DFT results

| Compound | System | Functional | Remark | Result |
|---|---|---|---|---|
| amorphous HfO2 with 6.7 OH per nm², after adsorbing 1.7 HCl per nm² | reaction HCl(g) → HCl(surface, split or whole), 1.20 nm² cell | rev-vdW-DF2//r²SCAN+rVV10 | not checked against measurements; one patch of a glass that a learned potential made | mean differential reaction energy over the range from zero to this coverage -1.36 eV; mean ΔE_rxn from 0.8 nm⁻² up to this coverage -1.14 eV |
| the gas-phase dissociation NCl → N + Cl | - | CCSD(T)//ωB97X-D3(BJ) | not checked against measurements | bond dissociation energy (BDE) at 0 K 2.62 eV |
| 3C-carborundum | phosphorus interstitial (P_i), charge +5, no free-carrier scattering, 1e20 defects/cm³ | HSE06 (partly with r²SCAN force constants) + T-matrix and Boltzmann transport | the same calculation in r2SCAN missed its lab check on dopants that give free carriers; the defect's scattering is probably a little low | ⟨τ_ph-def⁻¹⟩ at 2 THz 0.20 ns⁻¹; ⟨τ_ph-def⁻¹⟩ at 3 THz 1.1 ns⁻¹; ⟨τ_ph-def⁻¹⟩ at 4 THz 3.9 ns⁻¹; ⟨τ_ph-def⁻¹⟩ at 6 THz 28 ns⁻¹; ⟨τ_ph-def⁻¹⟩ at 8 THz 180 ns⁻¹; ⟨τ_ph-def⁻¹⟩ at 12 THz 220 ns⁻¹ |
| alpha-quartz silicon(IV) oxide | hydrogen-vacancy pair (H_i–V_Si), charge +1, spin 1, about C1 symmetry, nucleus: O with 1 O at 1.21 Å, part of the defect, 1.21 Å from the atom with the most spin | r²SCAN on HSE06 geometries | in a test radical the isotropic part was over 25% off the all-electron value | ¹⁷O isotropic hyperfine coupling constant -52.7 MHz; anisotropic part b of the ¹⁷O hyperfine interaction (A∥ = a_iso + 2b) 45.0 MHz |
| reaction C2H4* + O* → CH2CH* + OH* on the Ru(10-11) surface | - | harmonic transition-state theory on optB88-vdW//rev-vdW-DF2 | the same calculation in rev-vdW-DF2 missed its lab check on barriers | lg(k_f/s⁻¹) at 200 °C, site-normalised, unit coverages 1.6; lg(k_f/s⁻¹) at 300 °C, site-normalised, unit coverages 3.6; lg(k_f/s⁻¹) at 400 °C, site-normalised, unit coverages 5.0; log₁₀(k_−1/s⁻¹), reverse step, per site with θ = 1 for each reacting adsorbate, T = 300 °C 6.1 |
| H/Si0.5Ge0.5(100)-(2×1) with two H per dimer, one on each atom | C atom (in C2H5O2; bonded to H, 2 O and C) of reacted acetic acid (turned into C2H5O2 (with H from the slab, on Si)), coverage 0.82 per nm² | r²SCAN on r²SCAN+rVV10 geometries | one random arrangement of the alloy; other products may be lower | C Bader charge (ground state) 1.07 e; net Bader charge of the core-ionized carbon atom, core-hole charge included -0.05 e; gain in QTAIM electron population of the adsorbate due to the core hole (exaggerates the charge transfer) 0.18 |
| amorphous HfO2 on an amorphous Al2O3 substrate | O atom (bonded to 1 Al at 1.88 Å and 2 Hf at 2.05 to 2.16 Å; 2.8 Å from the defect's centre; 1.7 Å into the amorphous HfO2 from the interface) at an O vacancy (charge +2; 3.1 Å into the amorphous HfO2 from the interface) in a stack | HSE | one small model of the interface | ground-state intrinsic atomic orbital charge q_IAO of O -0.83 e |
| Sn impurity at the bcc-Mo Σ13(510)[001] STGB | one solute atom per 0.76 nm² | GGA-PBEsol | only its sign in r2SCAN was checked against measurements | change in ideal work of separation per segregant atom, Rice-Wang thermodynamic model, segregant remaining at its as-fractured site (negative if embrittling) -1.57 eV |
| F atom transfer from adsorbed SiF2I2 to the Si-terminated (112) surface of tetragonal MoSi2, leaving SiFI2* | - | RPBE//rev-vdW-DF2 | - | transition-state level on the energy profile, with the gas-phase reactant as zero 1.39 eV |
| amorphous indium gallium zinc oxide with an atomic ratio of In:Ga:Zn = 2:1:3 | O atom (of a hydroxyl; neighbours Zn at 1.98 Å (which has 4 O), Zn at 2.00 Å (4 O), Zn at 2.09 Å (4 O); H at 1.022 Å; 1.02 Å from the defect) at interstitial H (charge +1; as a hydroxyl; nearest metals Zn at 2.3 Å, Zn at 2.3 Å, Zn at 2.7 Å, Zn at 2.7 Å and Ga at 2.8 Å) | r²SCAN | such values missed their lab check; a learned potential made the glass | ¹⁷O C_Q -2.87 MHz; asymmetry parameter of the nuclear quadrupole interaction 0.86 |
| atomic chlorine incorporated interstitially just below the (111)-oriented Ir surface | 1.7 Cl atoms/nm², most stable site 2.15 to 4.3 Å deep | rev-vdW-DF2 | a whole plane shifted sideways, so it may depend on the slab's size; metastable, as a structure with a displaced host atom lies over 1 eV lower | lowest of the three vibrational frequencies of Cl (host atoms fixed) 270 cm-1; second lowest of the three Cl normal-mode frequencies in a rigid host 297 cm-1; highest of the three Cl normal-mode frequencies in a rigid host 361 cm-1 |
| porous organosilicate glass (SiCOH) with two methyl groups to three Si (modelled as Si27C18O45H54) | reaction Si-O + H2O → Si-OH + H-O of one molecule with one Si-O bond, at one 1.63 Å bond picked for a low product, with the attacked Si bonded to 3 O and 1 C, and the leaving O to 2 Si at an angle of 160° to the bond | r²SCAN+rVV10 | this method missed its lab check on reaction energies; the glass is a bond-switching model | reaction energy relative to the gas-phase molecule and the pristine glass (negative = exothermic) -0.37 eV |